## CH<sub>3</sub>CHC(O)CHCCHC* + O* → CH<sub>2</sub>CHC(O)CHCCHC* + OH* on Ru(0001)
rev-vdW-DF2 results
d(C–H) at the transition state for the bond being cleaved: 1.42 Å
forming H-O bond distance at the TS: 1.27 Å
imaginary frequency of the transition state (magnitude, rigid slab): 1435 cm-1
net Bader charge of the adsorbate at the transition state: -1.99 e
zero-point energy correction to the forward activation energy: -0.15 eV

## the reaction Ir(MeCp)(chd)* → Ir(cyclo[CH2CHCHCHCHCH])(MeCp)* + H* on Ir(111) precovered with 7.4 O per nm², 1.61 nm² cell, chd: 1,3-cyclohexadiene
rev-vdW-DF2 results
d(C–H) at the transition state for the bond being cleaved: 1.52 Å
imaginary frequency of the transition state (magnitude, rigid slab): 477 cm-1
net Bader charge of the adsorbate at the transition state: 0.67 e
zero-point energy correction to the forward activation energy: -0.10 eV